{"formula": "HfZrO4", "sg": "P21", "case": "interstitial Zn, an ordered alloy", "xc": "r2SCAN with HSE06 band edges", "remark": "a lower state may be missing; a further charge may be stable", "highest stable charge state [e]": 2, "lower end of the stable charge-state range [e]": 0.00}
{"formula": "2H-molybdenum disulfide", "sg": "P63/mmc", "case": "B interstitial", "xc": "HSE06", "remark": "a lower state may be missing; a charge may not be stable; a further charge may be stable; this method missed its lab check", "highest stable charge state [e]": 3}
{"formula": "rhombohedral germanium telluride", "case": "F-on-Te substitution", "xc": "DD-RSH-CAM", "remark": "a charge may not be stable; a further charge may be stable; this method missed its lab check", "highest stable charge state [e]": 1, "lower end of the stable charge-state range [e]": -1}
{"formula": "tetragonal perovskite barium titanate", "case": "Ru interstitial", "xc": "r2SCAN with HSE06 band edges", "remark": "the perfect host is probably unstable at 0 K; a further charge may be stable; a lower state may be missing", "highest stable charge state [e]": 4, "lower end of the stable charge-state range [e]": 0.00}